Calculated properties

At the optB88-vdW level, In3AlN2SbP (Cm) shows a calculated energy band gap of 0.0 eV. According to HSE06, cubic RhNiZn₂ (Fm3̄m, cubic) has a calculated energy band gap of 0.0 eV. At the HSE06 level, Na2LiAs (P63/mmc) shows a calculated energy band gap of 1.1 eV. According to r²SCAN0, rhombohedral AgIrS₂ (R3̄m, rhombohedral) has a calculated energy band gap of 2.7 eV.